Crystal	System	Method	Remark	Zero-point energy difference (gas − solid) [kJ/mol]
sublimation 1/4 Ag4(C10H17N2)4(s) → AgC10H17N2(g) (C10H17N2 has SMILES CC1(C)CC2CC(C)(C)[N-]C2=N1)	molecular crystal, space group Fddd, 2 formula units per primitive cell, an ordered model of a disordered crystal	rev-vdW-DF2	this method missed its lab check on differences between like compounds	-7.4
the sublimation 1/4 K4(OSiMe3)4(s) → KC3H9OSi(g)	molecular crystal, space group F-43c, 2 formula units per primitive cell	rev-vdW-DF2	this method missed its lab check on differences between like compounds	-4.9
solid Cu3(C9H24N3Si2)2(hmds) (C9H24N3Si2 has SMILES CN(C)C(=N[Si](C)(C)C)[N-][Si](C)(C)C)	2 formula units per primitive cell of the C2/c molecular crystal	rev-vdW-DF2	this method missed its lab check on differences between like compounds	-2.7